With SevenNet-0 (machine-learned potential), we obtain for Li2PbNb2O7 (lithium lead niobium oxide) in I4/mmm an enthalpy of formation of -2.3 eV per atom.
With hybrid DFT (HSE06), we obtain for LiSr2CuO4 (lithium strontium copper oxide) in P4/mmm a calculated minimum direct energy gap of 2.424 eV.